DFT results

| compound | space group | theory | result |
|---|---|---|---|
| La2FeN3 | Immm | r2SCAN+rVV10 | mass per unit volume 7.03 g/cm³; E_hull (compound itself excluded from the hull) -19 meV per atom; atomization energy per atom 5.88 eV atom⁻¹ |
| Ca3PdAs2 | Pnma | r2SCAN+rVV10 | mass per unit volume 4.39 g/cm³; E_hull (compound itself excluded from the hull) -7 meV per atom; atomization energy per atom 4.09 eV atom⁻¹ |
| Na3GdI6 | P21/c | r2SCAN+rVV10 | mass per unit volume 4.49 g/cm³; E_hull (compound itself excluded from the hull) 24 meV per atom; atomization energy per atom 3.14 eV atom⁻¹ |
| pyrochlore Y2Ge2O7 | Fd-3m | r2SCAN | mass per unit volume 5.91 g/cm³; E_hull (compound itself excluded from the hull) -54 meV per atom; atomization energy per atom 6.09 eV atom⁻¹ |
| Ag16Cd7NiSi8O32 | C2 | r2SCAN | mass per unit volume 6.53 g/cm³; E_hull (compound itself excluded from the hull) 74 meV per atom; atomization energy per atom 4.37 eV atom⁻¹ |
| Ti7VO8(SO4)8 | P1 | r2SCAN | mass per unit volume 2.86 g/cm³; E_hull (compound itself excluded from the hull) 4 meV per atom; atomization energy per atom 5.30 eV atom⁻¹ |
| TiReSi | P-62m | r2SCAN | mass per unit volume 10.17 g/cm³; E_hull (compound itself excluded from the hull) -222 meV per atom; atomization energy per atom 6.42 eV atom⁻¹; Fermi-level density of states 0.21 per eV per atom |
| BaLaGaO4 | P2_12_12_1 | r2SCAN | mass per unit volume 6.34 g/cm³; E_hull (compound itself excluded from the hull) -27 meV per atom; atomization energy per atom 5.85 eV atom⁻¹ |
| ordered Ga0.75Al0.25Sb | P-43m | r2SCAN | mass per unit volume 5.17 g/cm³; E_hull (compound itself excluded from the hull) 2 meV per atom; atomization energy per atom 3.03 eV atom⁻¹ |
| SrPdCd4 | Cmcm | r2SCAN | mass per unit volume 7.41 g/cm³; E_hull (compound itself excluded from the hull) 47 meV per atom; atomization energy per atom 2.04 eV atom⁻¹; Fermi-level density of states 0.46 per eV per atom |
| GdNi9In2 | P4/mbm | r2SCAN | mass per unit volume 9.42 g/cm³; E_hull (compound itself excluded from the hull) 5 meV per atom; atomization energy per atom 4.43 eV atom⁻¹; Fermi-level density of states 0.77 per eV per atom |
| Ge2As2Se5 | P-3m1 | vdW-DF-cx | mass per unit volume 5.74 g/cm³; E_hull (compound itself excluded from the hull) 5 meV per atom |